derived from AMSET without the carriers' screening of phonons (r2SCAN's bands fitted to HSE06's, with spin-orbit coupling), and from the phonons' Boltzmann equation (r2SCAN+rVV10) gives InSbSe3 (P21/m) a peak figure of merit with electrons at 600 K for the lattice scaled from 300 K of 0.458. derived from AMSET without the carriers' screening of phonons (r2SCAN's bands fitted to HSE06's, with spin-orbit coupling), and from the phonons' Boltzmann equation (r2SCAN) gives CsLa2CuSe4 (Cmcm) a peak figure of merit with electrons at 600 K for the lattice scaled from 300 K of 0.191. derived from AMSET without the carriers' screening of phonons (r2SCAN's bands fitted to HSE06's, with spin-orbit coupling), and from the phonons' Boltzmann equation (r2SCAN+rVV10) predicts that Cd2MgSe3 (#36) (temperature: 600, bands: hse06, carriers: electrons, doping: 19) has a peak figure of merit with electrons at 600 K for the lattice scaled from 300 K of 0.117. derived from AMSET without the carriers' screening of phonons (r2SCAN's bands fitted to HSE06's, with spin-orbit coupling), and from the phonons' Boltzmann equation (r2SCAN) gives ZnCu2GeTeS3 (#1) (temperature: 600, bands: hse06, carriers: electrons, doping: 19) a peak figure of merit with electrons at 600 K for the lattice scaled from 300 K of 0.23.